Computed values

cubic nickel monoaluminide (NiAl) (space group Pm-3m, no. 221), vacancy-mediated Re diffusion, Ni sublattice, paired with V_Ni, rich limits at the elemental references or the onset of spontaneous vacancy formation, other compounds not considered by RPBE on r²SCAN geometries (remark: the same calculation in r2SCAN missed its lab check; diffusion in real samples may be far faster) => activation energy for diffusion including vacancy formation in the nickel-rich limit 4.32 eV, activation energy for diffusion including vacancy formation in the aluminum-rich limit 3.28 eV
cubic hafnium nitride (HfN) (space group Fm-3m, no. 225), vacancy-mediated Ir diffusion, replacing nitrogen, with a nitrogen-site vacancy as its partner by optB86b-vdW on r²SCAN geometries (remark: not checked against measurements) => binding energy of the solute–vacancy pair (positive values mean binding) 0.03 eV
Si(100)-(2×1), with one F on each dimer atom, etch step (*Si)2(*SiF)SiF + F(g) → (*Si)(*SiF)SiF2 + *Si• (F• breaking the Si-Si back bond), 1.18 nm² cell by RPBE//r²SCAN+rVV10 (remark: not checked against measurements; the path was followed in a higher electronic state) => reaction energy relative to the separated reactants -3.32 eV
a-GeO₂, one H2O molecule, at the transition state in the bottleneck of one simulation cell, centered 2.72 Å from the nearest atom of the unperturbed glass, shortest contact H···O 1.99 Å by r²SCAN+rVV10 (remark: a learned potential made the glass; what the saddle joins is unconfirmed; one of the path's saddles is unconfirmed, so the barrier may be too low; a lower path may be missing) => ω_harm of the guest (7th highest mode, fixed host) 160 cm-1, ω_harm of the guest (8th highest mode, fixed host) 120 cm-1
clean GaP(110), recoil ejection of P from the surface, P bonded to 4 Ga atoms of the slab and 2.13 Å lower than the highest atom, initial velocity along the outward normal, 1.25 nm² supercell, T = 0 K by RPBE on r²SCAN geometries (remark: not checked against measurements) => rigid dissociation energy for loss of neutral P (no atoms relaxed) 6.21 eV
amorphous indium gallium zinc oxide with an atomic ratio of In:Ga:Zn = 3:2:1, 24 Ga atoms, sample 7, generated by quenching, no defect introduced by r2SCAN (remark: such values missed their lab check; a learned potential made the glass) => all-site mean magnitude of C_Q (eQV_zz/h) for ⁷¹Ga 16.0 MHz, mean abs(C_Q) of ⁷¹Ga (14 sites, Ga–O CN = 4) 16.5 MHz, mean abs(C_Q) of ⁷¹Ga (10 sites, Ga–O CN = 5) 15.2 MHz
anatase titanium dioxide, N–Al defect pair (NO–AlTi), charge +4, C1 symmetry, atom: the defect's N, with 2 O and 1 Ti as neighbours by r2SCAN (remark: the structure may be metastable in r2SCAN) => on-site force constant along the stiffest axis (all other atoms fixed) 56.6 eV/Å², on-site force constant along the intermediate principal axis (all other atoms fixed) 51.5 eV/Å², on-site force constant along the softest direction (all other atoms fixed) 4.79 eV/Å²
interstitial O₂ in amorphous InGaZnO_x (In:Ga:Zn = 3:1:1), at a void-edge site hosting molecular O₂ (S = 1) at q = 0, neither O coordinated to a metal by DD-PBE0 (remark: a learned potential made the glass; not checked against measurements, and a related check on crystals missed; one site in one model; includes a lasting rearrangement of the glass) => correlation energy U -0.32 eV
silicon and titanium co-doped HfO₂, monoclinic P21/c polymorph, 3.12% and 3.12% of cation sites respectively, relaxed lattice parameters and positions (zero stress), one Hf₃₀SiTiO₆₄ SQS, no configurational averaging by HSE06 on r²SCAN+rVV10 geometries (remark: not checked against measurements) => computed Eg (counting any defect levels) 4.7 eV
amorphous Ga-Zn-O with Ga:Zn = 5:1, O atom (bonded to 3 Ga at 1.82 to 1.92 Å) (the higher in coupling of 2 such), sample 4, generated by quenching, no defect introduced by HSE06 on r²SCAN geometries (remark: such values missed their lab check; a learned potential made the glass) => ¹⁷O QCC (C_Q) 5.90 MHz
pristine cobalt (0001) substrate, C atom (in C2H6Al; bonded to 3 H and Al; C-Al 2.02 Å) of the adsorbed product of the step AlHMe2 → AlMe2* + H*, adsorbate coverage of 1.19 per nm² by PBEsol ΔSCF on r²SCAN+rVV10 geometries (remark: not checked against measurements; the product may have lower forms) => core-level C 1s binding-energy shift (relative to C bonded to 3 H and Al in gaseous AlHMe2, after adding the adsorbate-free surface's work function) -1.51 eV
amorphous indium gallium zinc oxide with an atomic ratio of In:Ga:Zn = 1:1:4, O atom (bonded to 4 Zn; 2.66 Å from the defect) at an O vacancy holding one H (charge -1; as H on metal; the missing O was bonded to 1 In and 2 Zn; nearest metals Zn at 1.6 Å, Zn at 1.8 Å, In at 1.8 Å, In at 2.8 Å and Zn at 2.8 Å) by HSE06 on r²SCAN geometries (remark: such values missed their lab check; a learned potential made the glass; metals trap two of the electrons, and in HSE06 such forms are almost never as stable as charge +1) => ¹⁷O QCC (C_Q) 1.98 MHz